## Ti2CF2 (space group P-3m1)
r2SCAN+rVV10 results
B0: 87 GPa

## Al4BaRu (space group Pmma)
r2SCAN results
C11: 115 GPa
C12: 45.0 GPa
C13: 26.3 GPa
C22: 119 GPa
C23: 32.6 GPa
C33: 75.9 GPa